DFT results

compound  symmetry  system  functional  remark  result
HgInAsSe  R3m  temperature: 300, grain: 20, mass of: Hg, mass: 112.4  Boltzmann equation in r2SCAN+rVV10, with Hg's mass set to 112.4  without scattering by electrons  lattice thermal conductivity along b at 300 K by the Boltzmann equation in r2SCAN, with one element's mass changed 1.89 W/(m K); lattice thermal conductivity along c at 300 K by the Boltzmann equation in r2SCAN, with one element's mass changed 1.43 W/(m K); mean lattice thermal conductivity in grains of 20 nm at 300 K by the Boltzmann equation in r2SCAN, with one element's mass changed 0.97 W/(m K)
As4 Hg1 In4 Se1  R3m, No. 160  temperature: 300, mass of: Hg, mass: 112.4  Boltzmann equation in r2SCAN+rVV10, with Hg's mass set to 112.4  without scattering by electrons  lattice thermal conductivity along b at 300 K by the Boltzmann equation in r2SCAN, with one element's mass changed 3.88 W/(m K); lattice thermal conductivity along c at 300 K by the Boltzmann equation in r2SCAN, with one element's mass changed 1.59 W/(m K)
Eu1 Li2 Se4 Si1  I-42m, No. 121  temperature: 300, mass of: Se, mass: 127.6  Boltzmann equation in r2SCAN, with Se's mass set to 127.6  without scattering by spins  lattice thermal conductivity along b at 300 K by the Boltzmann equation in r2SCAN, with one element's mass changed 2.25 W/(m K); lattice thermal conductivity along c at 300 K by the Boltzmann equation in r2SCAN, with one element's mass changed 1.77 W/(m K)
Ni1 O4 Te1  P2_1/c, No. 14  temperature: 300, mass of: Te, mass: 51.0  Boltzmann equation in r2SCAN, with Te's mass set to 51  without scattering by spins  lattice thermal conductivity along b at 300 K by the Boltzmann equation in r2SCAN, with one element's mass changed 15.51 W/(m K); lattice thermal conductivity along c at 300 K by the Boltzmann equation in r2SCAN, with one element's mass changed 21.29 W/(m K)
AgCd2GaTe4  Cm  temperature: 300, grain: 20, mass of: Te, mass: 79.0  Boltzmann equation in r2SCAN+rVV10, with Te's mass set to 79  without scattering by electrons  lattice thermal conductivity along b at 300 K by the Boltzmann equation in r2SCAN, with one element's mass changed 1.58 W/(m K); lattice thermal conductivity along c at 300 K by the Boltzmann equation in r2SCAN, with one element's mass changed 1.24 W/(m K); mean lattice thermal conductivity in grains of 20 nm at 300 K by the Boltzmann equation in r2SCAN, with one element's mass changed 0.63 W/(m K)
Sc3AuN (scandium gold nitride)  Imma, No. 74  temperature: 300, grain: 20, mass of: Au, mass: 45.0  Boltzmann equation in r2SCAN, with Au's mass set to 45  without scattering by electrons; metallic, and in good metals electrons carry most of the heat; the lattice part leaves out scattering by electrons, so may be too high  lattice thermal conductivity along b at 300 K by the Boltzmann equation in r2SCAN, with one element's mass changed 7.26 W/(m K); lattice thermal conductivity along c at 300 K by the Boltzmann equation in r2SCAN, with one element's mass changed 7.69 W/(m K); mean lattice thermal conductivity in grains of 20 nm at 300 K by the Boltzmann equation in r2SCAN, with one element's mass changed 3.91 W/(m K)
As1 Ge2 Hg2 P3  C2, No. 5  temperature: 300, mass of: Hg, mass: 112.4  Boltzmann equation in r2SCAN, with Hg's mass set to 112.4  without scattering by electrons  lattice thermal conductivity along b at 300 K by the Boltzmann equation in r2SCAN, with one element's mass changed 2.82 W/(m K); lattice thermal conductivity along c at 300 K by the Boltzmann equation in r2SCAN, with one element's mass changed 3.11 W/(m K)
Sc2 Si1 Te1  R-3m, No. 166  temperature: 300, mass of: Te, mass: 28.1  Boltzmann equation in r2SCAN, with Te's mass set to 28.1  without scattering by electrons; metallic, and in good metals electrons carry most of the heat; the lattice part leaves out scattering by electrons, so may be too high  lattice thermal conductivity along b at 300 K by the Boltzmann equation in r2SCAN, with one element's mass changed 19.48 W/(m K); lattice thermal conductivity along c at 300 K by the Boltzmann equation in r2SCAN, with one element's mass changed 17.31 W/(m K)
La2 P1 Si1  Cmcm, No. 63  temperature: 300, mass of: La, mass: 30.0  Boltzmann equation in r2SCAN, with La's mass set to 30  without scattering by electrons; metallic, and in good metals electrons carry most of the heat; the lattice part leaves out scattering by electrons, so may be too high  lattice thermal conductivity along b at 300 K by the Boltzmann equation in r2SCAN, with one element's mass changed 6.03 W/(m K); lattice thermal conductivity along c at 300 K by the Boltzmann equation in r2SCAN, with one element's mass changed 23.77 W/(m K)
Gd3 O7 Sb1  Cmcm, No. 63  temperature: 300, mass of: Gd, mass: 88.9  Boltzmann equation in r2SCAN, with Gd's mass set to 88.9  without scattering by spins  lattice thermal conductivity along b at 300 K by the Boltzmann equation in r2SCAN, with one element's mass changed 2.25 W/(m K); lattice thermal conductivity along c at 300 K by the Boltzmann equation in r2SCAN, with one element's mass changed 3.50 W/(m K)
Sc2AlN (scandium aluminum nitride)  C2/c, No. 15  temperature: 300, mass of: Al, mass: 7.0  Boltzmann equation in r2SCAN, with Al's mass set to 7  without scattering by electrons; metallic, and in good metals electrons carry most of the heat; the lattice part leaves out scattering by electrons, so may be too high  lattice thermal conductivity along b at 300 K by the Boltzmann equation in r2SCAN, with one element's mass changed 11.54 W/(m K); lattice thermal conductivity along c at 300 K by the Boltzmann equation in r2SCAN, with one element's mass changed 6.90 W/(m K)